DFT results

With the Boltzmann equation for a metal (on r²SCAN's electron-phonon coupling, with PBEsol's spin-orbit correction), we obtain for Zr3Os4Al (R-3m) (spin-orbit: if heavy) a resistivity due to phonon scattering at 300 K, calculated with the r2SCAN functional and any correction for spin-orbit interaction of 16.00 μΩ-cm, a lowest principal value of ρ$_e$-ph at 300 K from r2SCAN with any correction for spin-orbit interaction of 15.60 μΩ-cm, a ρ$_{max}$/ρ$_{min}$ over directions (r2SCAN, SOC-corrected where applicable) of 1.04, a conduction-electron mean free path at 300 K calculated with r2SCAN plus any correction for spin-orbit interaction of 12.9 nm, an electron momentum relaxation time at 300 K (Drude model) of 20.6 fs and a r2SCAN square-wire resistivity ρ (w = 8 nm, T = 300 K, any SOC correction included) of 36.9 μΩ-cm.
With the Boltzmann equation for a metal (on r²SCAN's electron-phonon coupling, with PBEsol's spin-orbit correction), we obtain for B2 TiOs (Pm-3m, no. 221) (spin-orbit: if heavy) a resistivity due to phonon scattering at 300 K, calculated with the r2SCAN functional and any correction for spin-orbit interaction of 5.17 μΩ-cm, a lowest principal value of ρ$_e$-ph at 300 K from r2SCAN with any correction for spin-orbit interaction of 5.17 μΩ-cm, a ρ$_{max}$/ρ$_{min}$ over directions (r2SCAN, SOC-corrected where applicable) of 1.00, a conduction-electron mean free path at 300 K calculated with r2SCAN plus any correction for spin-orbit interaction of 54.1 nm, an electron momentum relaxation time at 300 K (Drude model) of 62.6 fs and a r2SCAN square-wire resistivity ρ (w = 8 nm, T = 300 K, any SOC correction included) of 36.6 μΩ-cm.
Calculations on Ca2GaON (P4/nmm) (spin-orbit: if heavy) with phonons alone in r²SCAN, at 300 K yield a resistivity due to phonon scattering at 300 K, calculated with the r2SCAN functional and any correction for spin-orbit interaction of 18.89 μΩ-cm and a conduction-electron mean free path at 300 K calculated with r2SCAN plus any correction for spin-orbit interaction of 21.2 nm.
Calculations on Ge$_2$Te$_3$ (P-3m1, no. 164) (spin-orbit: if heavy) with the Boltzmann equation for a metal (on r²SCAN's electron-phonon coupling, with PBEsol's spin-orbit correction) yield a resistivity due to phonon scattering at 300 K, calculated with the r2SCAN functional and any correction for spin-orbit interaction of 50.62 μΩ-cm, a phonon contribution to the resistivity at T = 300 K along the best-conducting axis of 43.90 μΩ-cm, a ratio of the resistivity along the least conductive direction to that along the most conductive of 1.66, a conduction-electron mean free path at 300 K calculated with r2SCAN plus any correction for spin-orbit interaction of 3.9 nm, a Drude relaxation time at 300 K (r2SCAN, with any spin-orbit correction) of 5.3 fs and a r2SCAN square-wire resistivity ρ (w = 8 nm, T = 300 K, any SOC correction included) of 59.7 μΩ-cm.